Simulation summary

When tetragonal BeZn3S4 (I-42m) is calculated with PBEsol, the formation energy is -0.89 eV/atom.
When ZnMg (R-3m) is calculated with PBEsol (remark: doubtful), the average band velocity magnitude at E_F is 8.727 10⁵ m/s.
When hexagonal Mg3BN3 (P63/mmc) (uniaxially strained by -1.5% along [1-100]) is calculated with r2SCAN, the ⟨ε_⊥⟩ is 0.470 %.
When InBi (P4/nmm) is calculated with PBEsol+D3, the average DOS within approximately ±0.4 eV of the Fermi level is 0.354 states/eV per atom.